- bixbyite scandium(III) oxide, vacancy–N complex (V$_\text{O}$–N$_\text{O}$), q = -1: r2SCAN (remark: leaves out electrons in basins with no nucleus) net Bader charge of one scandium atom located 3.0 Å from the center of the defect, for the lower-valued of 2 kinds of site there 1.76 e, q$_{Bader}$(Sc) for one atom 3.0 Å from the defect center (higher of 2 distinct values at this distance) 2.02 e, Bader effective charge of an individual O atom at a distance of 3.0 Å from the defect center -1.38 e, Bader effective charge of an individual O atom at a distance of 3.1 Å from the defect center -1.40 e, Bader effective charge of an individual Sc atom at a distance of 3.2 Å from the defect center 1.84 e, Bader effective charge of an individual O atom at a distance of 3.3 Å from the defect center -1.41 e